First-principles data

According to r2SCAN, Hf2TiCoV4Ge4 in Amm2 has an avg. distance from Co to its 5 NNs of 2.610 Å.
At the r2SCAN level, LaTi2CoIr in Cmcm shows an avg. distance from Co to its 5 NNs of 2.454 Å.